Computed values

Within r²SCAN+U, monoclinic MgFeCr₄O₈ in Cm (600 K) is found to have a lattice thermal conductivity along the a axis of 9.2 W/m-K, a κ_L along b of 9.3 W/m-K and a lattice part of the thermal conductivity along c of 9.5 W/m-K.

AgCu2PS4 in Pmn21 was studied in r2SCAN, where its electron polaron coupling constant α equals 0.254, its polaronic binding energy of a conduction electron equals 8.5 meV, its effective mass of the electron polaron equals 0.27 m₀, its hole Fröhlich parameter α_h equals 0.440, its polaron binding energy E_p (holes) equals 15 meV and its m_pol (holes) equals 0.83 m₀.